Computed values

Pm-3m LaMg(110) on P-4m2 HgCdTe2(100) [zincblende (110)] / r²SCAN+rVV10 with HSE06 band edges (remark: this method failed a lab check: a barrier's change between two metals on one substrate) / Schottky barrier height for electrons: -0.34 eV / Schottky barrier height for holes: 0.77 eV
amorphous SiO2/largely crystalline HfO2 with an oxide layer of 75% U and 25% B / r²SCAN with HSE06's opening (remark: a learned potential made the glass) / calculated energy gap of the slab: 2.685 eV
tetragonal Ta2B(211)/trigonal SiO2(01-11) Schottky contact / r²SCAN+rVV10 with HSE06 band edges (remark: this method failed a lab check: a barrier's change between two metals on one substrate) / Schottky barrier height for electrons: 2.76 eV / Schottky barrier height for holes: 5.10 eV
vertical SnS/ZrS2 heterostructure of monolayers / HSE06 with r²SCAN's spin-orbit shift (remark: unreliable, as it has next to no gap) / calculated bandgap of the bottom layer: 1.981 eV / calculated bandgap of the top layer: 2.126 eV
Rh2Si/AlN(000-1) interface / r²SCAN with HSE06 band edges (remark: this method failed its lab check) / Schottky barrier height for electrons: 2.49 eV / Schottky barrier height for holes: 3.11 eV
Rh(111) on SiO2(0001) (quartz structure) / r²SCAN+rVV10 with HSE06 band edges / Schottky barrier height for electrons: 2.84 eV
VGe2/diamond(111) interface / r2SCAN / interfacial energy σ: 2.52 J m-2
Nb4N5/ZnS(110) interface / r²SCAN with HSE06 band edges (remark: this method failed its lab check) / Schottky barrier height for electrons: 1.42 eV / Schottky barrier height for holes: 1.94 eV
cubic Fe(100)/tetragonal CaGeN2(001) Schottky contact / r²SCAN+rVV10 with HSE06 band edges (remark: this method failed a lab check: a barrier's change between two metals on one substrate) / Schottky barrier height for electrons: 1.81 eV / Schottky barrier height for holes: 2.20 eV
I-42m Cu2CdSnTe4(001) on C2/m As2Te3(201) / r²SCAN+rVV10 / interface separation energy: 0.27 J m-2 / shortest nearest-neighbour distance across the interface: 2.59 Å / interfacial dipole shift: 0.34 eV
cubic TiN(100)/trigonal CaCd2Sb2(10-11) Schottky contact / r²SCAN+rVV10 with HSE06 band edges (remark: this method failed a lab check: a barrier's change between two metals on one substrate) / Schottky barrier height for electrons: 0.17 eV / Schottky barrier height for holes: 0.41 eV
YCu5/AlGaN2(000-1) interface / r2SCAN / interfacial energy σ: 0.81 J m-2
a-Sc0.6Mg0.4O1.3/GaN / r2SCAN (remark: a learned potential made the glass) / insulator density: 3.403 g/cm^3 / optical permittivity of the dielectric: 3.700
HfRu on amorphous HfO2 / r2SCAN (remark: a learned potential made the glass) / work function of the separated electrode: 3.655 eV / unrelaxed W_sep: 3.403 J m-2
tetragonal MgF2(100)/rhombohedral LiNbO3(11-20) stack / r²SCAN+rVV10 with HSE06 band edges / valence band lineup (film measured from the substrate): -2.00 eV / conduction band lineup (film measured from the substrate): 2.59 eV
junction between Sr0.5Pb0.5SnO3 and Ba0.5Ca0.5SnO3, coherently strained to (001)-oriented Sr0.5Pb0.5SnO3 / a dielectric-dependent hybrid + SOC / valence band lineup (first layer measured from the second layer): 1.158 eV / calculated bandgap of the first layer: 3.290 eV / calculated bandgap of the second layer: 3.942 eV
tetragonal TmOI(001)/cubic MgSc2S4(100) / r²SCAN+rVV10 / interface separation energy: 0.18 J m-2 / shortest nearest-neighbour distance across the interface: 3.78 Å / interfacial dipole shift: -0.21 eV
CuAu(101)–corundum-structured Ga2O3(0001) interface / r²SCAN+rVV10 (remark: this method failed a lab check: a work of adhesion's change between two substrates) / work of interfacial separation per unit area: 1.18 J m-2 / metal–substrate work of adhesion W_a (not exceeding 2σ_metal): 1.18 J m-2 / contact angle θ: 99 degrees
ScGa on β-Ga2O3(001) / r2SCAN / interfacial energy σ: -1.98 J m-2
junction between KTaO3 and NaTa0.25Nb0.75O3, coherently strained to (001)-oriented KTaO3 / a dielectric-dependent hybrid + SOC (remark: this method failed a lab check: barrier for electrons) / conduction band lineup (second layer measured from the first layer): -0.341 eV
junction between PbSnO3 and K0.5Ag0.5NbO3, coherently strained to (001)-oriented K0.5Ag0.5NbO3 / a dielectric-dependent hybrid + SOC / valence band lineup (first layer measured from the second layer): 0.199 eV / calculated bandgap of the first layer: 3.217 eV / calculated bandgap of the second layer: 2.731 eV
In(101) contact to PdSe2 monolayer / r²SCAN+rVV10 / unrelaxed work of adhesion: 0.635 J m-2 / interlayer spacing at the contact: 2.683 Å / contact work function: 3.942 eV / vacuum level change (sheet-covered minus bare surface): 0.519 eV
LaSn3 on AlSb(001) / r2SCAN / interfacial energy σ: -0.07 J m-2
cubic Au(111)/orthorhombic Sr2Sn(100) Schottky contact / r²SCAN+rVV10 with HSE06 band edges (remark: this method failed a lab check: a barrier's change between two metals on one substrate) / Schottky barrier height for electrons: 0.51 eV / Schottky barrier height for holes: 0.02 eV
NbGa3/GaN(10-10) interface / r²SCAN with HSE06 band edges (remark: this method failed its lab check) / Schottky barrier height for electrons: 0.71 eV / Schottky barrier height for holes: 2.44 eV
orthorhombic MoP2(010)/hexagonal ZnO(10-10) Schottky contact / r²SCAN+rVV10 with HSE06 band edges (remark: this method failed a lab check: a barrier's change between two metals on one substrate) / Schottky barrier height for electrons: -0.23 eV / Schottky barrier height for holes: 2.75 eV
Co3Ni gate electrode on a-HfSiO4 / r²SCAN with HSE06 band edges (remark: a learned potential made the glass; doubtful) / Schottky barrier height for holes: 4.221 eV
junction between Mg0.0625Cd0.0625Zn0.875O and ZnO, coherently strained to (10−10)-oriented GaN / HSE06 + SOC (remark: this method failed a lab check: barrier for holes) / valence band lineup (first layer measured from the second layer): -0.033 eV
Fm-3m Co2FeSi(111) on P63/mmc MoTe2(0001) / r²SCAN+rVV10 / shortest nearest-neighbour distance across the interface: 2.33 Å / interfacial dipole shift: 0.00 eV
amorphous SiO2/largely crystalline HfO2 with a layer of B oxide at 3.6×10¹⁴ cations/cm² / r²SCAN with HSE06's opening (remark: a learned potential made the glass; this method failed its lab check) / calculated energy gap of the slab: 5.105 eV
cubic Ni3Si(100)/rhombohedral NaN3(01-12) / r²SCAN+rVV10 (remark: this method failed a lab check: work of separation) / interface separation energy: 0.78 J m-2
Sc in place of Al or Ga at the interface of AlAs on GaAs(001), 0.78×10¹⁴ per cm² / r2SCAN / energy to transfer the dopant from the GaAs interior to the interface: -0.11 eV / energy to transfer the dopant from the AlAs interior to the interface: 0.04 eV / change in band lineup (AlAs minus GaAs): 0.02 eV